Computed values

Calculations on BiSnSbS4 (R3m) with LDA (remark: doubtful: it relaxed to a cell whose proportions differ from the given one's by over 8%) yield a formation energy of -0.19 eV/atom.

With PBEsol, we obtain for SnZnO2 (Pm) a formation energy of -1.21 eV/atom.

As measured, SiO2 (C2/c) has a formation enthalpy of -906 kJ/mol (coesite). Calculations on coesite (silicon dioxide) (C2/c) with WC (remark: doubtful: it includes the strain energy of another functional's geometry) yield a formation energy of -2.82 eV/atom.

With LAK, we obtain for SnMnIn2Te4 (I-42m) (remark: doubtful: it includes the strain energy of another functional's geometry) a formation energy of -0.19 eV/atom.

With PBE, we obtain for Sn2HfPb3O9 (Cmmm) (remark: doubtful: it includes the strain energy of another functional's geometry) a formation energy of -1.71 eV/atom.

Calculations on Ga2AsSb (P3m1) with LDA (remark: doubtful: it includes the strain energy of another functional's geometry) yield a formation energy of -0.17 eV/atom.

Calculations on PbNbBa2O6 (Amm2) with MACE-MPA-0 (machine-learned potential) yield a formation energy of -2.47 eV/atom.

With vdW-DF-cx, we obtain for Co2Pd2SiGe (Pm) (remark: doubtful: it includes the strain energy of another functional's geometry) a formation energy of -0.40 eV/atom.

With SevenNet-l3i5+D3(BJ) (machine-learned potential), we obtain for ScAlO3 (scandium aluminate) (R32) a formation energy of -3.28 eV/atom.

With MACE-MPA-0 (machine-learned potential), we obtain for PtCoFe2 (Pmm2) (remark: doubtful: it relaxed to a cell whose proportions differ from the given one's by over 8%) a formation energy of -0.09 eV/atom.

Calculations on MoNi (P4/mmm) with PBE yield a formation energy of 0.01 eV/atom.

With LDA, we obtain for Ni2Co4Fe3Ge3 (P-3m1) (remark: doubtful: it includes the strain energy of another functional's geometry) a formation energy of -0.12 eV/atom.

Calculations on SnCuNi2 (P3m1) with PET-OMat-S (machine-learned potential) yield a formation energy of -0.11 eV/atom.

In the lab, MgAl2O4 (Fd-3m) shows a formation enthalpy of -2315 kJ/mol (cubic). Calculations on MgAl2O4 spinel (Fd-3m) with PBE+D3(BJ) (remark: doubtful: it includes the strain energy of another functional's geometry) yield a formation energy of -3.01 eV/atom.

Experimentally, K2SnBr6 (phase not stated) has a formation enthalpy of -1218 kJ/mol (298 K). Calculations on cubic potassium hexabromostannate (Fm-3m) with r²SCAN yield a formation energy of -1.47 eV/atom.

With PBE, we obtain for AgScO3 (P63cm) a formation energy of -1.67 eV/atom.